DFT results

Formula; System; Theory; Remark; Result
gallium zinc oxide (amorphous, 1 Ga per 2 Zn); "Ga atom (bonded to 4 O; 2.59 Å from the defect) at an O vacancy (charge +2; the missing O was bonded to 1 Ga and 2 Zn; nearest metals Zn at 2.1 Å, Ga at 2.5 Å, Zn at 2.5 Å, Ga at 2.6 Å and Ga at 3.7 Å)"; HSE06 on r²SCAN geometries; "such values missed their lab check; a learned potential made the glass"; quadrupole coupling C_Q of ⁷¹Ga -13.3 MHz
amorphous oxide with a metal composition of In:Ga:Zn = 2:3:1; "O atom (neighbours Ga at 1.84 Å (which has 4 O), In at 2.12 Å (4 O), In at 2.24 Å (6 O); 3.26 Å from the defect) at an O vacancy (charge +1; the missing O was bonded to 2 In and 1 Ga; nearest metals In at 1.7 Å, Ga at 1.8 Å, In at 2.5 Å, Ga at 2.9 Å and Zn at 3.0 Å)"; r2SCAN; "a learned potential made the glass; this form is never the stable one in HSE06"; "net s spin on the atom (in its PAW sphere) 0.005 electrons; net p spin on the atom (in its PAW sphere) 0.076 electrons"
an N dangling bond (backed by two Si) near the interface of Si3N4 on the polar faces of Al0.25Ga0.75N; 4.8 Å into the amorphous Si3N4 from interface 2, the N face, (000-1), of Al0.25Ga0.75N against Si3N4, total charge 0, reaction: N• + H2 → N-H + H; HISS; "one path at one site in one model; not checked against measurements"; "energy of the initial state relative to the neutral dangling bond alone and H2 in the gas 0.41 eV; energy of the transition state relative to the neutral dangling bond alone and H2 in the gas 0.58 eV; energy of the final state relative to the neutral dangling bond alone and H2 in the gas -0.04 eV; reaction energy from separated reactants to separated products -0.28 eV"
amorphous oxide with a metal composition of In:Ga:Zn = 10:1:1; "O atom (bonded to 4 In; 3.96 Å from the defect) at an O vacancy holding one H (charge -1; as H on metal; the missing O was bonded to 3 In; nearest metals In at 2.1 Å, In at 2.1 Å, In at 3.1 Å, In at 3.6 Å and Ga at 3.7 Å)"; HSE06 on r²SCAN geometries; "such values missed their lab check; a learned potential made the glass; it may ionize in a larger cell; metals trap two of the electrons, and in HSE06 such forms are almost never as stable as charge +1; includes a lasting rearrangement of the glass"; quadrupole coupling C_Q of ¹⁷O 1.69 MHz